Calculated properties

formula  system  theory  remark  ⁶⁷Zn C_Q [MHz]
low-density amorphous InGaZnO4 (4.75 g/cm³)  Zn atom (bonded to 4 O; 2.66 Å from the defect) at interstitial H (charge +1; as a hydroxyl; nearest metals Ga at 2.4 Å, Ga at 2.6 Å, Zn at 2.7 Å, Zn at 2.9 Å and In at 3.2 Å)  HSE06 on r2SCAN geometries  such values missed their lab check; a learned potential made the glass  31.8